Computed values

BaSiF6 [Fm-3m] | AFQMC | cohesive energy: 5.224 eV atom⁻¹
NaAlS2 [R-3m] | AFQMC | cohesive energy: 3.825 eV atom⁻¹
CO2 [P42/mnm], started as P41212 | AFQMC | cohesive energy: 5.698 eV atom⁻¹
CS2 [P42/mnm] | AFQMC | cohesive energy: 4.168 eV atom⁻¹
CClP [I4mm] | AFQMC | cohesive energy: 3.426 eV atom⁻¹
Cu3P [Pm-3m] | AFQMC | cohesive energy: 3.330 eV atom⁻¹
SrCa2As2 [P-3m1] | AFQMC | cohesive energy: 3.535 eV atom⁻¹
CBrN [R3m] | AFQMC | cohesive energy: 4.108 eV atom⁻¹
fluorite-type SiO2 | AFQMC | cohesive energy: 5.170 eV atom⁻¹ [measured: SiO2 (phase not stated): cohesive energy 433 kcal/mol]
CsBH2F2 [P-4m2], ordering with Pmm2 symmetry, 0% of pairs unlike | AFQMC | cohesive energy: 4.046 eV atom⁻¹
KHSe [P21/m] | AFQMC | cohesive energy: 2.760 eV atom⁻¹
TlAsH4 [C2] | AFQMC | cohesive energy: 2.123 eV atom⁻¹